* orthorhombic SrAuAg (Pnma, no. 62), Ba_Sr, substitution level 1/8: r²SCAN+SOC electronic density of states near the Fermi level (within about 0.4 eV) 0.327 states/eV per atom
* hexagonal Co₆BSiGe (P6̄, no. 174): MGGAC electronic density of states near the Fermi level (within about 0.4 eV) 0.652 states/eV per atom, spin polarization P close to the Fermi level -64.34 %, maximum atom-resolved spin moment 1.350 Bohr magnetons
* WTi2Si2C5 (R3m): GGA-PBEsol (remark: doubtful: the average over energy may be far from the value at the Fermi level itself, and can even change the other way) electronic density of states near the Fermi level (within about 0.4 eV) 0.278 states/eV per atom
* triclinic Ca₂MnN₃ (P1̄, no. 2): r²SCAN electronic density of states near the Fermi level (within about 0.4 eV) 0.222 states/eV per atom, spin polarization P close to the Fermi level 89.36 %, maximum atom-resolved spin moment 0.785 Bohr magnetons
* YNiO3 (Pnma): GGA-PBEsol electronic density of states near the Fermi level (within about 0.4 eV) 0.308 states/eV per atom, spin polarization P close to the Fermi level -4.02 %, maximum atom-resolved spin moment 0.589 Bohr magnetons; vs measured: YNiO3 (monoclinic perovskite, P21/c): ordered moment = 0.7 μB (for Ni, Ni4+ site of charge-disproportionated structure)
* tetragonal TiRu₄Al₃ (I4/mmm, no. 139), v_Al× (site 2 of 2), 32 atoms/cell: r²SCAN electronic density of states near the Fermi level (within about 0.4 eV) 0.735 states/eV per atom
* tetragonal ZrBi (P4/nmm, no. 129): HSE electronic density of states near the Fermi level (within about 0.4 eV) 0.442 states/eV per atom
* monoclinic Zr₃Ir₂NiZn₂Ga (Cm, no. 8): GGA-PBEsol electronic density of states near the Fermi level (within about 0.4 eV) 0.625 states/eV per atom